{"formula": "Ge₇Rh₅", "sg": "I4mm", "xc": "r²SCAN", "unit cell dimension a [Å]": 8.004, "c-axis length [Å]": 6.067}
{"formula": "beryllium diphosphide", "sg": "C2/c", "case": "Au_P (site 4 of 5), 1-in-32 replacement", "xc": "HSE06", "unit cell dimension a [Å]": 10.06, "cell length b [Å]": 10.07, "c-axis length [Å]": 7.894, "doped-site bond distance d_avg, averaged over the 4 nearest neighbours [Å]": 2.341, "relative change in mean atomic volume [%]": 0.789}
{"formula": "CaITeTl", "case": "two-dimensional structure", "xc": "r²SCAN", "unit cell dimension a [Å]": 4.528, "thickness between the outermost atoms [Å]": 5.461}
{"formula": "B2 ruthenium aluminide", "sg": "Pm3̄m", "case": "Pd_Ru, 1-in-16 replacement", "xc": "r²SCAN", "unit cell dimension a [Å]": 2.985, "doped-site bond distance d_avg, averaged over the 8 nearest neighbours [Å]": 2.630, "relative change in mean atomic volume [%]": 0.237}